compound, space group, method, compression modulus [GPa]
Zn3MnZr4, "P4/mmm, #123", r2SCAN, 101